DFT results

Task: estimate the r2SCAN meta-GGA result for monoclinic NiS4SrU in P21/m.
Answer: states at the Fermi level 0.56 per eV per atom

Q: What does r2SCAN meta-GGA give for rhombohedral Au3CuZn4 in R-3m?
A: The states at the Fermi level is 0.24 per eV per atom.

Q: What does r2SCAN meta-GGA give for C15 CaRh2?
A: The states at the Fermi level is 1.13 per eV per atom.

Q: What does r2SCAN meta-GGA give for La2PdAg in P21/m?
A: The states at the Fermi level is 0.92 per eV per atom.

Q: What does r2SCAN meta-GGA give for monoclinic Fe3HfSi2 in C2/m?
A: The states at the Fermi level is 0.38 per eV per atom.

Task: estimate the r2SCAN meta-GGA result for cubic CoCrTi2 in Fm-3m.
Answer: states at the Fermi level 1.01 per eV per atom

Task: estimate the r2SCAN meta-GGA result for orthorhombic AlSi2Sr in Pnma.
Answer: states at the Fermi level 0.21 per eV per atom

Task: estimate the r2SCAN meta-GGA result for monoclinic CaCoY in C2/m.
Answer: states at the Fermi level 0.62 per eV per atom

Task: estimate the r2SCAN meta-GGA result for cubic NiRuScZn in F-43m.
Answer: states at the Fermi level 0.64 per eV per atom

Q: What does r2SCAN meta-GGA give for rhombohedral Cl12RhSc7 in R-3?
A: The states at the Fermi level is 0.18 per eV per atom.

Task: estimate the r2SCAN meta-GGA result for tetragonal BaMgRhSi in P4/nmm.
Answer: states at the Fermi level 0.35 per eV per atom

Task: estimate the r2SCAN meta-GGA result for cubic AgPd4Se8 in F-43m.
Answer: states at the Fermi level 0.45 per eV per atom

Task: estimate the r2SCAN meta-GGA result for tetragonal Cr2MoNPt in P4/mmm.
Answer: states at the Fermi level 0.60 per eV per atom

Q: What does r²SCAN+rVV10 give for orthorhombic AlBa2SnTe5 in Cmc21?
A: The states at the Fermi level is 0.35 per eV per atom.

Q: What does r2SCAN meta-GGA give for orthorhombic AuSn3Sr2 in Fmmm?
A: The states at the Fermi level is 0.24 per eV per atom.

Q: What does r2SCAN meta-GGA give for cubic Al3Cr in Pm-3m?
A: The states at the Fermi level is 0.31 per eV per atom.

Task: estimate the r2SCAN meta-GGA result for cubic Ir4NaP12 in Im-3.
Answer: states at the Fermi level 0.47 per eV per atom

Q: What does r2SCAN meta-GGA give for monoclinic La4Pd2Sn5 in C2/m?
A: The states at the Fermi level is 0.50 per eV per atom.

Q: What does r2SCAN meta-GGA give for hexagonal CaGaPd in P-62m?
A: The states at the Fermi level is 0.60 per eV per atom.

Task: estimate the r2SCAN meta-GGA result for rhombohedral AmLi3S3 in R-3.
Answer: states at the Fermi level 0.21 per eV per atom

Task: estimate the r2SCAN meta-GGA result for tetragonal Au2In6Sr in P4/mmm.
Answer: states at the Fermi level 0.43 per eV per atom

Task: estimate the r2SCAN meta-GGA result for Ni2Cu in P-3m1.
Answer: states at the Fermi level 1.13 per eV per atom

Task: estimate the r2SCAN meta-GGA result for orthorhombic AlGa2Sr in Pnma.
Answer: states at the Fermi level 0.27 per eV per atom

Q: What does r2SCAN meta-GGA give for trigonal BiS2Y3 in P-3m1?
A: The states at the Fermi level is 0.35 per eV per atom.

Q: What does r2SCAN meta-GGA give for cubic P4Pa3 in I-43d?
A: The states at the Fermi level is 1.37 per eV per atom.

Q: What does r2SCAN meta-GGA give for HfRh6Ge4 in P-6m2?
A: The states at the Fermi level is 0.37 per eV per atom.

Task: estimate the r2SCAN meta-GGA result for orthorhombic La2Pd3Si in Pmm2.
Answer: states at the Fermi level 0.53 per eV per atom

Task: estimate the r2SCAN meta-GGA result for orthorhombic Al5Co6Ti in Cmmm.
Answer: states at the Fermi level 0.25 per eV per atom

Q: What does r2SCAN meta-GGA give for tetragonal Fe2Ir6Ni in P42/mnm?
A: The states at the Fermi level is 0.79 per eV per atom.

Q: What does r2SCAN meta-GGA give for PtZn5 in P-62m?
A: The states at the Fermi level is 0.24 per eV per atom.

Q: What does r2SCAN meta-GGA give for rhombohedral AuNi2PtSc4 in R-3m?
A: The states at the Fermi level is 0.57 per eV per atom.

Q: What does r2SCAN meta-GGA give for Au4InBiSb2 in I4/mmm?
A: The states at the Fermi level is 0.45 per eV per atom.